According to HSE, RaAc2O4 [Fd-3m] has a calculated E_g^dir of 3.83 eV, a ρ of 7.74 g/cm³ and a decomposition energy (negative if stable) of 3 meV/atom.
At the HSE level, Al2TeO6 [P-31m] shows a calculated E_g^dir of 3.78 eV and a ρ of 5.57 g/cm³.
According to HSE, Ca4VO5 [C2/m] has a calculated E_g^dir of 3.25 eV.
According to HSE, Li2C2 [Immm] has a calculated E_g^dir of 4.73 eV.
According to HSE, Cs2KZrSF5 [I4mm] has a calculated E_g^dir of 4.80 eV and a calculated band gap with SOC of 4.79 eV.
According to HSE, Rb8Cu3Pd9S16 [P2/m] has a calculated E_g^dir of 1.52 eV.
At the r²SCAN level, LiGdHfO4 [Pnnm] shows a calculated E_g^dir of 4.54 eV.
At the HSE level, SrCaVWO6 [P-1] shows a calculated E_g^dir of 1.31 eV, a ρ of 6.31 g/cm³ and a decomposition energy (negative if stable) of 32 meV/atom.
At the r2SCAN+U level, YPtGaO5 [P2_12_12_1] shows a calculated E_g^dir of 2.29 eV.
At the HSEsol level, Cs2AgSbCl6 double perovskite [Fm-3m] shows a calculated E_g^dir of 3.18 eV, a calculated band gap with SOC of 2.01 eV, a ρ of 3.96 g/cm³ and a decomposition energy (negative if stable) of -5 meV/atom.
At the HSE level, sulphur difluoride (SF2) [P4_2/mnm] shows a calculated E_g^dir of 2.47 eV.
At the r²SCAN level, Ba3Y2P4 [C2/c] shows a calculated E_g^dir of 1.64 eV.
According to HSE, PbBi2MgO8 [P-1] has a calculated E_g^dir of 1.02 eV.
According to r2SCAN+U+rVV10, Cr2SnO5 [C2/c] has a calculated E_g^dir of 1.79 eV.
At the r2SCAN+U level, NiFeHfO5 [Pna2_1] shows a calculated E_g^dir of 1.03 eV.
At the r2SCAN+rVV10 level, InBS3 [Cc] shows a calculated E_g^dir of 2.36 eV.
According to r2SCAN+rVV10, BiSnGeO5 [P1] has a calculated E_g^dir of 1.48 eV.
At the r2SCAN+U+rVV10 level, FeZrF7 [C2/m] shows a calculated E_g^dir of 4.11 eV.
At the HSE level, HgMnS2 [R3m] shows a calculated E_g^dir of 1.63 eV.
According to HSE, Zn3Mo2O9 [P2_1/m] has a calculated E_g^dir of 4.58 eV.
At the r²SCAN level, wurtzite-derived beryllium silicon nitride shows a calculated E_g^dir of 5.96 eV.
According to HSE, Be3P2 [Ia-3] has a calculated E_g^dir of 1.49 eV.
According to r²SCAN, CaMgRh2O5 [Cmcm] has a calculated E_g^dir of 1.53 eV.
According to HSE, CdGa2SnP4 [I-4] has a calculated E_g^dir of 1.47 eV.